DFT results

crystal & case & theory & remark & distance between the attacked Ge and the leaving O [Å] & internuclear distance r between the target germanium and the molecule's hydrogen atom that attacks it [Å] & distance of the transferred hydrogen from the incoming molecule's attacking hydrogen [Å] & distance between the leaving O and the transferred H [Å] \\
\hline
GeO2 with an amorphous structure & reaction Ge-O + H2 → Ge-H + H-O of one molecule with one Ge-O bond, initial state with the molecule next to one 1.77 Å bond chosen for a low-lying TS, where the attacked Ge has 4 O neighbors and the leaving O has 2 Ge, at 116° to that bond & r²SCAN+rVV10 & a learned potential made the glass & 1.77 & 3.28 & 0.75 & 3.05 \\